Calculated properties

SnCuCe [P63/mmc] was studied in HSE06, where its theoretical band gap equals 0.0 eV.

Rb2FrH3 [P-3m1] was studied in r²SCAN+rVV10, where its theoretical band gap equals 2.6 eV.

When ZrGe (Pnma) is measured, the band gap is 0 eV (metallic, no gap). Within HSE06, zirconium monogermanide (ZrGe) [Fm-3m] is found to have a theoretical band gap of 0.0 eV.

Within HSE06, C14H36Cd2Cl8N6 [P-1] is found to have a theoretical band gap of 5.0 eV.